r2SCAN+rVV10 predicts that an unsupported (001) nanosheet comprising 6 cationic layers of m-Hf0.5Zr0.5O2 (P21/c) (clean slab, biaxial strain ε = -3%, Hf planes alternating with Zr planes) (remark: not checked against measurements) has an in-plane stress along the cell's 4.96 Å edge (of the equally strained bulk crystal, positive if tensile) of -14.09 GPa, an in-plane stress perpendicular to the cell's 4.96 Å edge (of the equally strained bulk crystal, positive if tensile) of -12.15 GPa, an in-plane shear stress magnitude along the cell's 4.96 Å edge (of the equally strained bulk crystal) of 0.01 GPa, a surface stress along the cell's 4.96 Å edge (positive if tensile) of 4.23 N/m, a surface stress perpendicular to the cell's 4.96 Å edge (positive if tensile) of 5.48 N/m and a magnitude of the shear surface stress along the cell's 4.96 Å edge of 5.32 N/m.